{"compound": "electron-attachment-induced cleavage of vapor-phase HfF₃Cl into neutral HfF₂Cl and the atomic fluorine anion", "method": "PBE0-D3(BJ)//ωB97X-D3(BJ)", "remark": "not checked against measurements", "thermochemical threshold energy at 0 K [eV]": 3.53}
{"compound": "gas-phase dissociative electron attachment e⁻ + MoO(Me-amd) → Mo(Me-amd) + O⁻", "system": "Me-amd: N,N'-dimethylacetamidinato", "method": "PBE0-D3(BJ)//ωB97X-D3(BJ)", "remark": "not checked against measurements", "thermochemical threshold energy at 0 K [eV]": 5.61}
{"compound": "dissociative ionization of gas-phase HfH₃Cl by electron impact to give HfH₃⁺ + Cl + 2e⁻", "method": "PBE0-D3(BJ)//ωB97X-D3(BJ)", "remark": "not checked against measurements", "thermochemical threshold energy at 0 K [eV]": 12.89}
{"compound": "the gas-phase dissociative ionization e⁻ + SnMe3(NEt2) → SnMe3⁺ + NEt2 + 2 e⁻", "method": "PBE0-D3(BJ)//ωB97X-D3(BJ)", "remark": "not checked against measurements", "thermochemical threshold energy at 0 K [eV]": 8.83}